Computed values

Q: What does r2SCAN give for VFeRuGe in F-43m?
A: The logarithmic derivative of the magnetic moment with respect to volume is 2.10 and the bulk modulus B is 209 GPa.